| crystal | space group | system | theory | remark | result |
|---|---|---|---|---|---|
| the aqueous oxidation of the Ge-H bond of Ge(GeH3)2(OH)-H (a cluster model of germanium) by HO2⁻ | - | 3 further explicit waters, etchant at 1 mol/L, an alternative to the lowest path found, multistep oxidation | ωB97M-V/C-PCM//B3LYP-D4 | this method missed its lab check; rough, as a constrained structure stands in for a saddle; probably too high, as this functional overestimates saddles with a long O-O bond; ωB97M-V's barriers for Ge and SiGe are far above those from measured etch rates | Gibbs energy barrier at 25 °C (largest rise from the reactants or any minimum reached first) 112.0 kJ/mol |
| Hacac adsorbed on Ir(100) | - | Hacac: acetylacetone (enol) | rev-vdW-DF2 | - | shortest bond from adsorbate C to surface Ir 2.10 Å; shortest bond from adsorbate O to surface Ir 2.08 Å; longest C-C bond length within the adsorbate 1.51 Å; longest C-O bond length within the adsorbate 1.45 Å |
| amorphous In2O3 | - | O atom (bonded to 4 In; 2.36 Å from the defect) at an O vacancy (charge 0; the missing O was bonded to 4 In; nearest metals In at 1.7 Å, In at 2.0 Å, In at 2.3 Å, In at 2.7 Å and In at 3.4 Å) | DFT-r2SCAN | not checked against measurements; a learned potential made the glass; with the core hole its sign may differ | initial-state O 1s binding-energy shift (relative to its element's mean in the defect-free film) -0.06 eV; initial-state O 1s binding-energy shift (relative to the same atom without the defect) 0.02 eV |
| Si–O bond scission in Si(OH)3-OSi(OH)2F, a molecular model of SiO2, via acidic hydrolysis with H3O⁺ in water | - | 3 extra explicit H2O, [etchant] = 1 M, associative pathway | ωB97M-V/SMD//B3LYP-D4 | this method missed its lab check; probably too high, as the hydronium must stay beside the bond | electronic energy of the reactant complex relative to the separated reactants -54.6 kJ/mol; electronic energy of the first transition state relative to the separated reactants (Si-O forms and H transfer) -6.0 kJ/mol; electronic energy of the first intermediate relative to the separated reactants (adduct) -22.6 kJ/mol; electronic energy of the second transition state relative to the separated reactants (2 H transfers) 17.9 kJ/mol; electronic energy of the second intermediate relative to the separated reactants (adduct) 14.7 kJ/mol; electronic energy of the product complex relative to the separated reactants -31.9 kJ/mol |
| cubic yttrium sesquioxide | - | Si_Y–Zr_Y complex, ground-state configuration in each charge state | DFT-r2SCAN | the pair may not be bound; not checked against measurements | relaxation volume (charge +2, Fermi level at the valence band top) -18.7 Å³; relaxation volume (charge +2, Fermi level at the conduction band bottom) -10.0 Å³; slope of the formation energy with tensile biaxial strain in the (001) plane (charge +2, Fermi level at the valence band top, minimum over orientations) 126 meV/%; slope of the formation energy with tensile biaxial strain in the (001) plane (charge +2, Fermi level at the valence band top, maximum over orientations) 197 meV/%; slope of the formation energy with tensile strain under uniaxial stress along [110] (charge +2, Fermi level at the valence band top, minimum over orientations) 20 meV/%; slope of the formation energy with tensile strain under uniaxial stress along [110] (charge +2, Fermi level at the valence band top, maximum over orientations) 93 meV/% |
| HCHO(ads) on Br-precovered Mo(110) with an Br areal density of 6.2 × 10^14 cm⁻² | - | A = 1.12 nm² | RPBE//rev-vdW-DF2 | the same calculation in rev-vdW-DF2 missed its lab check on clean surfaces | adsorption energy (negative if bound) -0.76 eV; change in adsorption energy from the clean surface (positive if weaker) 0.81 eV |
| siloxane-terminated α-quartz SiO2(0001), bare | - | etch step (*O)3SiF + HCl(g) → (*O)2SiClF + *OH (HCl breaking the Si-O back bond; once the site has reacted with 1 HF), in-plane cell area of 1.44 nm² | HSE06-D3(BJ)//r2SCAN+rVV10 | not checked against measurements | adsorption energy before reaction (negative if bound) -0.25 eV; reaction energy (from the separated reactants to the product) 0.82 eV; reaction energy (from the separated reactants to the product, at the best site found) 0.16 eV |
| amorphous oxide of In and Ga in the atomic ratio 3:1 | - | O atom (bonded to 4 In; 2.64 Å from the defect) at an O vacancy holding one H (charge +1; as H on metal; the missing O was bonded to 4 In; nearest metals In at 2.0 Å, In at 2.2 Å, In at 2.4 Å, In at 2.6 Å and In at 3.3 Å) | DFT-r2SCAN | such values missed their lab check; a learned potential made the glass | quadrupole coupling C_Q of ¹⁷O 1.30 MHz; field-gradient asymmetry η 0.84 |
| aqueous species SbF4(OH)²⁻ | - | spin singlet, distorted square-pyramidal coordination | ωB97M-V/SMD//B3LYP-D4 with no outer waters | - | intrinsic atomic orbital charge on Sb 1.64 e; mean intrinsic atomic orbital charge per F ligand -0.76 e; intrinsic atomic orbital charge on the hydroxide ligand -0.59 e; intrinsic atomic orbital charge on the most positive H 0.376 e |
| sphalerite-type cadmium(II) telluride | - | Os_Cd, total magnetic moment 0 μB for q = +2 and 1 μB for q = +1 | DFT-HSE06 | such energies were too low in their lab check | vertical emission energy if radiative (electron capture at charge +2) 0.78 eV; vertical photoionization energy (electron release from charge +1) 1.34 eV; vertical emission energy if radiative (hole capture at charge +1) 0.17 eV; vertical photoionization energy (hole release from charge +2) 0.73 eV |
| monoclinic HfO2 | P21/c | Ca on Hf's site next to interstitial Cu, charge 0, spin 1/2, about C1 symmetry, nucleus: Cu with 4 O at 1.90 to 1.94 Å, 1 Ca at 2.52 Å and 1 Hf at 2.58 Å, part of the defect and with the most spin | r2SCAN on HSE06 geometries | transition-metal guests' couplings missed their lab check; much of the isotropic part may be the PAW potential's error; the orbital term is left out, and may be large | isotropic ⁶³Cu hyperfine coupling a -346 MHz |
| non-polar orthorhombic (Pbcn) HfO2 with Sr on 6.25% of the cation sites and compensating vacancies on 3.12% of the O sites, with the dopants filling adjacent cation planes in turn, normal to the polar phase's c axis | - | stress-free, Hf30Sr2O62 cell | r2SCAN+rVV10 | not checked against measurements | shortest edge of the pseudocubic cell 4.942 Å; middle edge of the pseudocubic cell 5.219 Å; longest edge of the pseudocubic cell 5.661 Å |
| vapor-phase ligand metathesis of Rh(CH3)Cl2 with Al(CH3)3 giving Rh(CH3)2Cl and Al(CH3)2Cl | - | - | ωB97X-D3(BJ) | - | reaction entropy at 298 K and 1 bar -5.6 J/(mol K); zero-point contribution to the reaction enthalpy 4.1 kJ/mol |
| one C atom on free-standing monolayer 1H-MoS2 with a double S vacancy spanning both faces at minimum separation | - | translocation transition state | r2SCAN+rVV10 | - | harmonic wavenumber of the guest with the sheet held still (highest mode) 794 cm-1; harmonic wavenumber of the guest with the sheet held still (2nd highest mode) 793 cm-1; harmonic wavenumber of the guest with the sheet held still (3rd highest mode, negative if imaginary) -331 cm-1 |
| germanium (Ge) | Fd-3m | copper on the germanium site at the undissociated screw dislocation, Burgers vector 1/2⟨110⟩, line along ⟨110⟩, core structure: glide set, reconstructed with a double period, one defect per 16.1 Å of line | HSE06 on r2SCAN geometries | not checked against measurements; an electronic state is unsure | most stable charge state (at the core, Fermi level 48% of the way up the gap) -1 e; most stable charge state (in the bulk, Fermi level 48% of the way up the gap) -2 e; transition level above the bulk valence band (+1/0, in the bulk) 0.02 eV; transition level above the bulk valence band (0/-1, in the bulk) 0.10 eV; transition level above the bulk valence band (-1/-2, in the bulk) 0.36 eV; transition level above the bulk valence band (-2/-3, in the bulk) 0.55 eV |
| Al2O3 on (0001) GaN | - | O atom (bonded to 3 Al at 1.73 to 1.90 Å; 4.3 Å from the defect's centre; 2.9 Å into the amorphous Al2O3 from the interface at the Ga face (0001) of GaN) at interstitial H (charge -1; 3.3 Å into the amorphous Al2O3 from the interface at the Ga face (0001) of GaN) in a stack | HSE06 ΔSCF | atoms' shifts narrowly missed their lab check; one small model of the interface; the glass has partly ordered; includes a wider rearrangement of the stack | core-level O 1s binding-energy shift (relative to the same atom without the defect) -0.09 eV |